We ran DFT-r2SCAN on Ni5MgAs2 (#139) and found that its mass per unit volume is 7.80 g/cc, its energy above the lowest-energy combination of other phases is 216 meV/atom, its energy of cohesion is 3.90 eV per atom and its total density of states (TDOS) at EF is 0.56 per eV per atom.

When As8Te3 (#166) is calculated with DFT-r2SCAN, the shear modulus is 19 GPa and the E is 47 GPa.

We ran DFT-r2SCAN on Fe2CoPt4Cu (P4mm) and found that its shear modulus is 87 GPa and its E is 232 GPa.

When Ni3In2S2 (R-3m) is calculated with r²SCAN+rVV10, the mass per unit volume is 7.04 g/cc, the energy above the lowest-energy combination of other phases is -73 meV/atom, the energy of cohesion is 4.22 eV per atom and the total density of states (TDOS) at EF is 0.42 per eV per atom.

When 2Ha-tantalum(IV) selenide (wavelength: 775, thickness: 10) is calculated with DFT-r2SCAN, the smallest eigenvalue of the plasma frequency tensor is 1.06 eV, the ratio of the two largest principal plasma energies (smaller/larger) is 1, the optical transmission window width above the lowest-energy plasmon is 0.50 eV, the optical reflectivity at a wavelength of 775 nm is 24 %, the plasmonic figure of merit −ε′/ε″ at 775 nm is 0.00 and the lightness L* is 59.

We ran r²SCAN+rVV10 on wolframite-type MgWO4 (P2/c) and found that its mass per unit volume is 6.96 g/cc, its energy above the lowest-energy combination of other phases is -110 meV/atom and its energy of cohesion is 6.30 eV per atom. When it is measured, the density is 6.89 g/cm³.

When MnNi6Ge (P4/mmm) is calculated with r²SCAN, for the best-conducting or the mean polarisation (remark: above a zero of ε1 at 1.41 eV that is too damped to count), the Epl of the lowest plasmon mode (best-conducting or average polarization) is 16.89 eV.

We ran a calculation of effective masses (r²SCAN on HSE06's structure, without spin-orbit coupling) on diamond-cubic germanium (#227) and found that its electron DOS mass is 0.05 mₑ, its hole DOS mass is 0.79 mₑ, its average effective mass of holes is 0.22 mₑ, its minimum CB to CB+1 separation ΔE_min around the CBM is 2.28 eV, its electron effective mass in the lightest direction is 0.06 mₑ and its electron effective mass in the heaviest direction is 0.06 mₑ. Measurements on it find a hole mass of 0.37 m_e (mean value) and an electron mass of 0.082 m_e (light electrons (smaller of two masses)).

When yttrium orthoborate (#167) is calculated with G0W0@r²SCAN (with r²SCAN's spin-orbit coupling added), the calculated minimum direct band gap (G0W0+SOC) is 8.36 eV and the calculated G₀W₀+SOC gap difference Eg(direct) − Eg(fundamental) is 0.32 eV.

When Hf2Ge (#140) is calculated with anisotropic Eliashberg theory in r²SCAN, the superconducting transition temperature from anisotropic Eliashberg theory with the r2SCAN functional is 0.0 K.

We ran r²SCAN's bands fitted to HSE06's (with spin-orbit coupling) on ordered Mg0.5Zn0.5Se (#115) and found that its HSE06+SOC band gap of the bands used is 2.80 eV.

We ran DFT-HSE06 on Ga2GeSe (#122) (temperature: 300) and found that its HSE06 lattice thermal conductivity κ_lat in the c direction at room temperature from the phonon Boltzmann equation is 8.86 W m⁻¹ K⁻¹.

We ran DFT-r2SCAN on Hg2PbO4 (#12) and found that its lattice thermal conductivity along the most conductive direction at room temperature (BTE, r2SCAN) is 10.40 W m⁻¹ K⁻¹.

We ran DFT-HSE06 on HfCuRbTe3 (#62) and found that its magnetic moment is 0.00 μB per atom.

When Tl3BSe2S (#11) is calculated with r²SCAN+rVV10, the magnetic moment is 0.00 μB per atom.

We ran DFT-r2SCAN on CdSiN2 (#33) and found that its lattice thermal conductivity along the most conductive direction at room temperature (BTE, r2SCAN) is 28.55 W m⁻¹ K⁻¹.

We ran DFT-r2SCAN on ZnNi4Zr(211) surface (#216) (spin-unpolarized) and found that its surface energy is 2.27 J m-2.

We ran DFT-r2SCAN on KAg2SbS4 (I-42m) and found that its mass per unit volume is 4.13 g/cc, its energy above the lowest-energy combination of other phases is -1 meV/atom and its energy of cohesion is 3.11 eV per atom.

When YCaSi2 (#38) is calculated with DFT-r2SCAN, the ratio of the two largest principal plasma energies (smaller/larger) is 0.52, the planar-surface αs is 55 %, the plasmonic figure of merit −ε′/ε″ at 1064 nm is 0.09, the optical reflectivity at a wavelength of 1064 nm is 52 % and the absolute reflectance anisotropy between polarizations at 1064 nm is 22 points.

We ran G0W0@r²SCAN on rock-salt titanium(III) nitride (#225) and found that its hot-electron lifetime at 2 eV (G0W0) is 2.65 fs, its G0W0 electron inelastic mean free path at 2 eV is 0.7 nm, its G0W0 electron inelastic mean free path at 5 eV is 0.4 nm, its G0W0 hole lifetime at 2 eV is 5.1 fs and its hole IMFP at 2 eV (G0W0) is 4.1 nm.

When SnAs4O12 (#60) (gap: HSE06, wavelength: 589, thickness: 500) is calculated with r²SCAN with spin-orbit coupling, by independent particles and with the shift to HSE06's gap, at 589 nm, the n(589 nm) with SOC (for ħω < direct Eg) is 1.78 and the optical birefringence at λ = 589 nm (spin-orbit interaction included, provided ħω is below the direct bandgap) is 0.049.

When Sb2As3Se9 (#14) is calculated with r²SCAN+rVV10, the mass per unit volume is 4.79 g/cc, the energy above the lowest-energy combination of other phases is 112 meV/atom and the energy of cohesion is 2.86 eV per atom.

When La3Si6N11 (#100) is calculated with DFT-r2SCAN, the static dielectric constant κ is 14.1.

We ran r²SCAN+rVV10 on AlB2-type CaSi2 (P6/mmm) and found that its mass per unit volume is 2.65 g/cc, its energy of cohesion is 4.31 eV per atom and its total density of states (TDOS) at EF is 0.496 per eV per atom. As measured, CaSi2 (R-3m) has a density of 2.5 g/cm³ (298 K).